Task: estimate the r2SCAN+rVV10 result for HBr adsorbed on bare Re(0001) (coverage 0.95 per nm², intact) (remark: at best metastable, as a reacted form is lower in r2SCAN+rVV10).
Answer: shortest interfacial Br-Re bond, adsorbate Br to substrate Re 2.76 Å and largest adsorption-induced change in Br-H bond length 0.020 Å